Simulation summary

We ran hybrid DFT (HSE06) on PaOI2 (R3m, no. 160) and found that its calculated band gap Eg is 1.5 eV.

We ran DFT (r2SCAN) on Hf2As2O12S (Cc, no. 9) and found that its calculated band gap Eg is 5.6 eV.

We ran hybrid DFT (HSE06) on FeZn2TeO6 (P1, no. 1) and found that its calculated band gap Eg is 1.3 eV.

When Pd5BaSi3 (Cmcm, no. 63) is calculated with hybrid DFT (HSE06), the calculated band gap Eg is 0.0 eV.

When KV2O13I3 (Ima2, no. 46) is calculated with hybrid DFT (HSE06), the calculated band gap Eg is 2.8 eV.

We ran hybrid DFT (HSE06) on ScPtF7 (P21/c, no. 14) and found that its calculated band gap Eg is 4.4 eV.

When ULa2K2S6 (C2/m, no. 12) is calculated with hybrid DFT (HSE06), the calculated band gap Eg is 2.8 eV.

When Ti2VIr (Fm-3m) is calculated with DFT (r2SCAN), the calculated band gap Eg is 0.0 eV.